scalar-relativistic CCSD(T) run on an isolated pair of neutral Ar and Cs atoms, lowest electronic state found, relative to the separate atoms (remark: not checked against measurements) finished: interatomic potential at 2.6 Å = 1.198 eV, interatomic potential at 2.8 Å = 0.610 eV, interatomic potential at 3 Å = 0.312 eV, interatomic potential at 3.25 Å = 0.140 eV, interatomic potential at 3.5 Å = 0.069 eV, interatomic potential at 3.75 Å = 0.038 eV
scalar-relativistic ωB97M-V run on iron–cesium neutral-atom pair in isolation, pair energy minus the sum of the isolated-atom energies, lowest state found (remark: not checked against measurements) finished: interatomic potential at 1.3 Å = 42.48 eV, interatomic potential at 1.4 Å = 27.72 eV, interatomic potential at 1.5 Å = 18.18 eV, interatomic potential at 1.6 Å = 12.00 eV, interatomic potential at 1.8 Å = 5.539 eV, interatomic potential at 2 Å = 2.472 eV
scalar-relativistic ωB97M-V run on gallium–niobium neutral-atom pair in isolation, pair energy minus the sum of the isolated-atom energies, lowest state found (remark: not checked against measurements) finished: interatomic potential at 2.2 Å = -0.925 eV, interatomic potential at 2.4 Å = -1.531 eV
scalar-relativistic Hartree-Fock run on fluorine–hafnium neutral-atom pair in isolation, pair energy minus the sum of the isolated-atom energies, lowest state found (remark: not checked against measurements; lacks spin-orbit coupling, which matters here) finished: interatomic potential at 1.4 Å = 2.756 eV, interatomic potential at 1.5 Å = -1.032 eV, interatomic potential at 1.6 Å = -3.254 eV
scalar-relativistic MP2 run on zinc–cadmium neutral-atom pair in isolation, pair energy minus the sum of the isolated-atom energies, lowest state found (remark: not checked against measurements) finished: interatomic potential at 0.9 Å = 258.9 eV, interatomic potential at 1 Å = 166.4 eV, interatomic potential at 1.1 Å = 106.1 eV, interatomic potential at 1.2 Å = 67.43 eV, interatomic potential at 1.3 Å = 43.42 eV, interatomic potential at 1.4 Å = 28.39 eV
scalar-relativistic ωB97M-V run on beryllium–neon neutral-atom pair in isolation, pair energy minus the sum of the isolated-atom energies, lowest state found (remark: not checked against measurements) finished: interatomic potential at 0.05 Å = 8352.8 eV, interatomic potential at 0.07 Å = 5366.2 eV, interatomic potential at 0.1 Å = 3236.2 eV, interatomic potential at 0.125 Å = 2290.3 eV, interatomic potential at 0.15 Å = 1688.0 eV, interatomic potential at 0.2 Å = 995.8 eV
scalar-relativistic LDA run on zirconium–tin neutral-atom pair in isolation, pair energy minus the sum of the isolated-atom energies, lowest state found (remark: not checked against measurements) finished: interatomic potential at 2.2 Å = -2.027 eV, interatomic potential at 2.4 Å = -3.108 eV
scalar-relativistic LDA run on germanium–platinum neutral-atom pair in isolation, pair energy minus the sum of the isolated-atom energies, lowest state found (remark: not checked against measurements; lacks spin-orbit coupling, which matters here) finished: interatomic potential at 1.6 Å = 3.729 eV, interatomic potential at 1.8 Å = -3.721 eV, interatomic potential at 2 Å = -6.133 eV